Computed values

r²SCAN+U run on KCu5V3O13 (#2) finished: elastic shear modulus = 37 GPa, Young's modulus E = 98 GPa
an independent-particle absorption spectrum (r²SCAN, shifted to HSE06's gap) run on In2Se5 (#12) finished: calculated absorption onset relative to the band gap = 0.36 eV, Δn at 589 nm = 2.109, 589 nm refractive index = 4.28
r²SCAN, with PBEsol+U's ε∞ run on Cd3MnTe4 (#25) finished: static dielectric constant ε0 = 11.3
r2SCAN meta-GGA run on Pt5CdP (#123) finished: mean atomic volume = 15.7 Å³ per atom
r²SCAN+rVV10 run on La2Al2Ge3 (#12), (10-1) face finished: work function φ = 3.44 eV
Meep, on r²SCAN run on double perovskite Ba2MnReO6 finished: extinction ratio of the wire grid at 193 nm = 14.0 dB, 193 nm transmittance as a wire-grid polarizer = 46 %
r2SCAN meta-GGA run on Ba6PtAg (#163) finished: elastic shear modulus = 6 GPa, Young's modulus E = 16 GPa
Boltzmann equation in the hybrid HSE06, with V's mass set to 24.3 run on Mg2VO3 (#164), temperature: 300, mass of: V, mass: 24.3 (remark: without scattering by spins) finished: average lattice thermal conductivity at 300 K from the Boltzmann transport equation (HSE06, mass of one element changed) = 39.64 W/m·K, maximum directional κ_lat at T = 300 K from the phonon BTE with HSE06 force constants and an artificial mass for one element = 40.82 W/m·K, HSE06 Boltzmann-transport lattice thermal conductivity κl along the poorest-conducting direction at 300 K after mass substitution on one element = 39.05 W/m·K, lattice thermal conductivity anisotropy ratio κ_max/κ_min at 300 K (BTE, HSE06, one element's mass changed) = 1.05, average κL without isotope scattering at 300 K (HSE06 BTE, one element's mass modified) = 44.23 W/m·K, lattice thermal conductivity along the a axis at 300 K from the Boltzmann transport equation using HSE06, with the mass of one element altered = 39.05 W/m·K
r2SCAN meta-GGA run on Ba3B2S6 (#15) finished: B0 = 34 GPa
r²SCANh run on AgCu2SbTe4 (#121) finished: calculated electronic band gap = 0.18 eV
r2SCAN meta-GGA run on ZnIn2SnP4 (#82) finished: crystallographic density Dx = 4.62 g/cm³, E_compound − E_competing phases = 3 meV/atom, atomisation energy per atom = 3.21 eV atom⁻¹
r²SCAN+rVV10 run on NaAc3Se4 (#65) finished: mean atomic volume = 30.5 Å³ per atom